* As vacancy near the As-terminated In0.5Ga0.5As(001)/Al2O3 interface, 1.1 Å into the In0.5Ga0.5As from interface 1, the upper As-terminated (001) face of In0.5Ga0.5As against Al2O3, at a site bonded to 1 Al + 1 Ga + 1 In: TASK (remark: one site in one model; one charge is only metastable; not converged with the cell's size; the same calculation in HSE06 missed its lab check) (+3/+1) charge transition level above the VBM of In0.5Ga0.5As -0.18 eV, (+2/+1) charge transition level above the VBM of In0.5Ga0.5As -0.61 eV
* thermal ALD of Cu on Cu(111) from [Cu(Me-amd)]2, then HI, then H2, doses: 10 Pa for 2 s then 100 Pa for 10 s then 100 Pa for 10 s, with 5 s purges, Me-amd: N,N'-dimethylacetamidinate: a mean-field microkinetic model on RPBE//rev-vdW-DF2 (worse than guessing on published processes) (remark: this model missed its lab check; the precursor already loosens a ligand as it lands; the model has no sink for the precursor's carbon, so any that stays limits growth; etching; that may be false, as this functional puts deposition too far uphill; etching may be this functional's error) net Cu growth per cycle at 300 °C -4.6 atoms/nm², net Cu growth per cycle at 400 °C -260 atoms/nm²
* bare Ta(110), ordered monolayer of the phosphonic acid C6H6F9O3P (R-PO(OH)2 → RPO3H* + ½ H2, R = 1H,1H,2H,2H-perfluorohexyl): r2SCAN+rVV10 on rev-vdW-DF2 geometries (remark: not checked against measurements; a small difference, which magnifies errors) grafting energy per additional molecule between grafting densities of 2.61 and 3.26 nm⁻² (negative = favourable) -4.0 eV, grafting energy per additional molecule between grafting densities of 3.26 and 3.72 nm⁻² (negative = favourable) -3.2 eV
* amorphous InGaZnO_x (In/Ga/Zn molar ratio 1/3/2), Zn atom (bonded to 5 O; 3.60 Å from the defect) at an O vacancy with one H 3.9 Å away (charge -1; as H on metal; the missing O was bonded to 2 Ga and 1 Zn; the metals nearest to the vacant site are Zn at 1.2 Å, Ga at 1.8 Å, Ga at 2.2 Å, Zn at 3.1 Å and Zn at 3.6 Å): r2SCAN meta-GGA (remark: such values missed their lab check; a learned potential made the glass; metals trap two of the electrons, and in HSE06 such forms are almost never as stable as charge +1; includes a lasting rearrangement of the glass; the sign means little, as η is near 1) ⁶⁷Zn quadrupolar coupling constant C_Q -13.7 MHz, EFG tensor asymmetry 0.98